AlInMgTe4 [#82], (100)-oriented surface / r²SCAN+rVV10 / surface energy 0.56 J/m²
B37N35 [#8], (010)-oriented surface / r2SCAN / surface energy 6.11 J/m²
Co2GeMn2Ni2Sn [#115], (100)-oriented surface / r2SCAN / surface energy 1.59 J/m²
K2Se4SiZn [#121], (100)-oriented surface / r2SCAN / surface energy 0.26 J/m²
HfMo2N4 [Pnnm], (010) surface / r2SCAN / surface energy 2.34 J/m²
Ta5W2C5 [P4/nmm], (001) surface / r2SCAN / surface energy 1.60 J/m²
CoScTe [#216], (100)-oriented surface, spin polarisation off / r2SCAN / surface energy 1.47 J/m²
CSb3Sr2Th3 [#193], (11-22)-oriented surface / r2SCAN / surface energy 0.73 J/m²
double perovskite Ba2MgMoO6, (111)-oriented surface / r²SCAN+rVV10 / surface energy 1.43 J/m²
Cd3Na14O20Sb4 [#2], (11-1)-oriented surface, terminated at a different atomic plane / r2SCAN (remark: may be polar) / surface energy 0.69 J/m²
IrRu2W [#40], (010)-oriented surface / r2SCAN / surface energy 2.93 J/m²
Sn2Nb2O7 [C2/c], (51-1) surface / r²SCAN+rVV10 / surface energy 0.78 J/m²
Heusler TiMnCo2 [Fm-3m], (110) surface / r2SCAN / surface energy 2.55 J/m²
WCoNi2 [I4/mmm], (101) surface / r2SCAN / surface energy 2.95 J/m²
O11Si2Ti2Y2 [#14], (20-1)-oriented surface / r2SCAN / surface energy 0.89 J/m²
CdCl4ITl3 [#12], (40-1)-oriented surface / r²SCAN+rVV10 / surface energy 0.23 J/m²